1. GaS in R-3m, (0001) surface: r2SCAN+rVV10 electron affinity (semilocal DFT) 3.83 eV, semi-local DFT ionization potential (IP) 5.61 eV [observed: GaS (P63/mmc): ionisation energy 6.5 eV]
2. dilute Sb in Ag (390 °C, −1 GPa): VASP (PBE) (remark: positive pressure is hydrostatic tension) solute-induced relaxation volume 7.69 Å3, jump attempt frequency 1.93 THz, activation energy Q for solute diffusion 1.33 eV, solute diffusion coefficient as log₁₀ D (D in cm²/s) -12.01
3. lithium metaaluminate(110) in I-42d, tetragonal: r²SCAN ionization potential (IP) 6.4 eV
4. 3R-molybdenum(IV) sulfide: r2SCAN+rVV10 volumetric mass density 4.91 g cm⁻³, energy above the convex hull of competing phases -259 meV atom⁻¹, atomisation energy per atom 5.04 eV/atom [observed: density 5.0098 g/cm³ (3R, single crystal); MoS2 (molybdenite-2H, P63/mmc): cohesive energy 1488.1 kJ/mol (298 K, enthalpy of atomisation from thermochemical data)]
5. Be/O co-doped GaAs (Be: 10^18.2 cm⁻³, O: 10^17.5 cm⁻³, growth temperature: 600 °C, anion share: 0.5): VASP (PBEsol with hybrid band edges) common logarithm of the number of holes per cubic centimeter 18.13, acceptor ionization energy 0.0202 eV, decimal logarithm of the compensation charge density in cm⁻³ 17.36, dopant supersaturation 1.58 eV
6. Ba2SiSe4 in P2_1/m, monoclinic: HSE06 calculated minimum vertical gap between the valence and conduction bands 3.29 eV
7. FeSi2 in C2/m, (20-1) surface: PBE C adsorption energy (PBE) 1.29 eV
8. strontium yttrate in Fd-3m, cubic, gap: G0W0, wavelength: 589, thickness: 500: an independent-particle absorption spectrum (r2SCAN, shifted to G0W0's gap) calculated optical absorption edge minus bandgap 0.28 eV, real part of the complex refractive index at 589 nm 1.82, refractive-index anisotropy at 589 nm 0.000
9. ZrZn2Al in P4/mmm, (111) surface: r²SCAN γ_surf 1.8 J m-2
10. RaBe2O3 in R3, rhombohedral: r2SCAN+rVV10 ΔH_f -2.9 eV/atom
11. zirconium orthogermanate in I4_1/amd, tetragonal: r²SCAN E_ST (hole) 0.50 eV, self-trapped hole (STH) level above E_v 1.63 eV
12. Tb5Ni2In in P2_12_12_1, orthorhombic: r²SCAN (remark: 4f levels left out) calculated band-gap energy 0.0 eV
13. BaCu2SeS in I4mm, tetragonal: HSE06 calculated minimum vertical gap between the valence and conduction bands 1.32 eV
14. B(CF3)Cl2 at 100 °C: our DFT code (PBE-D3) transition-structure energy on the oxide substrate -0.03 eV, reaction energy (oxide surface) -0.62 eV, decimal logarithm of the selectivity in favour of oxide -4.66
15. YNiP in I4_1md, tetragonal: r²SCAN cell volume per atom 17 Å³/atom
16. LiBC3 in Pmm2: r2SCAN+rVV10 volumetric mass density 2.04 g cm⁻³, energy above the convex hull of competing phases 256 meV atom⁻¹, atomisation energy per atom 6.22 eV/atom, D(E_F) 0.21 per eV per atom
17. SiGe/Si with Al–P pairs at +1.5% strain: VASP (PBE) (remark: positive if it keeps its carrier in the second material) valence band offset (VBO) 0.355 eV, CB offset -0.360 eV
18. TbNiSi2 in Cmcm, orthorhombic: r²SCAN (remark: 4f moments left out) net magnetization 0.0 Bohr magnetons per atom
19. CsAu5Sn4 in P-3m1: PBE volumetric mass density 9.62 g cm⁻³, energy above the convex hull of competing phases 63 meV atom⁻¹, atomisation energy per atom 3.04 eV/atom, D(E_F) 0.33 per eV per atom
20. Li2BaO2 in I4/mcm: r²SCAN ΔH_f -2.2 eV/atom
21. SmIr2B2 in Fddd: r²SCAN ΔH_f -0.8 eV/atom
22. Rb2NaGaF6 host containing Cr³⁺ dopant ions and held at 6 GPa: embedded-cluster CASCI(3,5) on r2SCAN orbitals ²E excitation energy 1.965 eV, ⁴A_2g → ⁴T_2g absorption peak 1.838 eV, E_Stokes(⁴T_2) 0.320 eV, emitted photon energy 1.519 eV
23. Ta2N3F in C2/m, monoclinic, start: r²SCAN: GW (G₀W₀@r2SCAN) calculated band-gap energy 3.0 eV
24. Pt4H in Pm-3m: r2SCAN+rVV10 ΔH_f 0.1 eV/atom